Computed values

r2SCAN shifted to the HSE06 gap with spin–orbit coupling gives BiInSn2S5 (Cmc21, orthorhombic) a refractive index at 589 nm (along a) of 4.40, a refractive index at 589 nm (along b) of 3.85 and a refractive index at 589 nm (along c) of 4.42. r²SCAN gives La4VOSe6 (P63mc, hexagonal) a mean Bader basin volume (La) of 20.9 Å³, a mean Bader basin volume (V) of 12.5 Å³, a mean Bader basin volume (O) of 13.7 Å³ and a mean Bader basin volume (Se) of 30.6 Å³. r²SCAN predicts that Pd2InSi (Pmmn) has a wavelength (dip in reflectance) of 630 nm and a reflectance (dip in reflectance) of 52 %. r²SCAN predicts that LaPt2Al5 (Immm, orthorhombic) has a plasma frequency of 4.94 eV, a rms Fermi velocity of 8.17 ×10⁵ m/s, a resistivity times mean free path of 17.1 ×10⁻¹⁶ Ω m², a lowest plasma frequency of 4.42 eV, a highest plasma frequency of 5.19 eV and a resistivity times mean free path along best axis of 15.0 ×10⁻¹⁶ Ω m².